Simulation summary

We ran PET-OMat-S (machine-learned potential) on W2Ti4C5Si in P3m1 (remark: doubtful: the cell is unstable against strain in DFT) and found that its bulk modulus is 223 GPa.
We ran GGA-PBEsol on KSbTe2 in R3m and found that its bulk modulus is 29 GPa.
When HfRuIrSi2 in I-4m2 is calculated with HSE06, the bulk modulus is 226 GPa.
When Sr2AsBr in R-3m is calculated with PET-OMAD-S (machine-learned potential), the bulk modulus is 28 GPa.